At the PBEsol level, AgIn<sub>3</sub>Sb<sub>2</sub>Se<sub>2</sub> (P-4m2, No. 115) shows an enthalpy of formation of -0.2 eV per atom.
According to PBEsol, Sr<sub>3</sub>Pb<sub>3</sub>Sn<sub>2</sub>O<sub>2</sub> (R-3m, No. 166) (1 + 1 superlattice) has an enthalpy of formation of -1.0 eV per atom.
According to HSE06, A-La<sub>2</sub>O<sub>3</sub> has an enthalpy of formation of -3.5 eV per atom. As measured, it has a formation enthalpy of -428.7 kcal/mol, or -3.718 eV/atom (hexagonal, 298.15 K).
At the r²SCAN level, Sc<sub>4</sub>Ag<sub>2</sub>MgCu (C2/m, No. 12) (2 + 2 superlattice) shows an enthalpy of formation of -0.2 eV per atom.
According to PBEsol+D3(BJ), RbKO2 (Aem2) (1 + 1 superlattice) (remark: doubtful: it includes the strain energy of another functional's geometry) has an enthalpy of formation of -1.2 eV per atom.
At the r²SCAN level, HfZrTi<sub>2</sub>Ir<sub>2</sub> (Pmma, No. 51) (2 + 2 superlattice) shows an enthalpy of formation of -0.9 eV per atom.
According to MACE-MPA-0 (machine-learned potential), Ba<sub>4</sub>Sr<sub>6</sub>PdPt (Pmmm, No. 47) (1 + 1 superlattice) has an enthalpy of formation of -0.3 eV per atom.
According to SCAN, HfTiZnN (P2/m) (1 + 1 superlattice) (remark: doubtful: it includes the strain energy of another functional's geometry) has an enthalpy of formation of -1.1 eV per atom.
At the PBEsol level, Co<sub>3</sub>Ru<sub>3</sub>Al<sub>5</sub>Ge (Cmm2, No. 35) (1 + 1 superlattice) shows an enthalpy of formation of -0.6 eV per atom.
According to HSE06, MgZnSi (Pmmn, No. 59) (2 + 2 superlattice) has an enthalpy of formation of 0.0 eV per atom.
At the PBEsol+D3(BJ) level, SrAsH (R3m, No. 160) shows an enthalpy of formation of -0.9 eV per atom.
According to LDA, HfTiV<sub>4</sub>Mo<sub>2</sub>N<sub>4</sub> (Pmm2, No. 25) (1 + 1 superlattice) (remark: doubtful: it includes the strain energy of another functional's geometry) has an enthalpy of formation of -1.2 eV per atom.
According to LDA, CoIn2 (I4/mcm) (remark: doubtful: it includes the strain energy of another functional's geometry) has an enthalpy of formation of -0.1 eV per atom.
At the MS-PBEl level, ScTi<sub>2</sub>Co (P2<sub>1</sub>/m, No. 11) (remark: doubtful: it includes the strain energy of another functional's geometry) shows an enthalpy of formation of -0.2 eV per atom.
At the PET-OMat-S (machine-learned potential) level, Mo<sub>2</sub>RhCo (I4/mmm, No. 139) shows an enthalpy of formation of -0.1 eV per atom.
According to HSE06, Pd<sub>6</sub>AlIn (Fm-3m, No. 225) (1 + 1 superlattice) has an enthalpy of formation of -0.7 eV per atom.
At the r²SCAN level, Cd<sub>3</sub>Zn<sub>3</sub>Se<sub>2</sub>Te<sub>4</sub> (Pm, No. 6) shows an enthalpy of formation of -0.6 eV per atom.
At the PBEsol level, SrY<sub>2</sub>Se<sub>2</sub>S<sub>2</sub> (P2/m, No. 10) (3 + 3 superlattice) shows an enthalpy of formation of -2.0 eV per atom.
At the RPA@r2SCAN level, SrCuO<sub>2</sub> (Cmcm, No. 63) shows an enthalpy of formation of -1.9 eV per atom.
According to r2SCAN+rVV10, SrCo<sub>2</sub>Ga<sub>2</sub> (Fddd, No. 70) has an enthalpy of formation of -0.1 eV per atom.
At the vdW-DF-cx level, Cu<sub>2</sub>Ni<sub>2</sub>InSb (P-4m2, No. 115) (2 + 2 superlattice) shows an enthalpy of formation of 0.1 eV per atom.
According to r²SCAN, Ca<sub>4</sub>CdSnPb (R-3m, No. 166) (2 + 2 superlattice) has an enthalpy of formation of -0.6 eV per atom.
According to r²SCAN, PdCd2Cu2Au2 (Pmm2) (1 + 1 superlattice) has an enthalpy of formation of -0.1 eV per atom.
According to PBEsol, TiTaBi (P4/nmm, No. 129) has an enthalpy of formation of 0.0 eV per atom.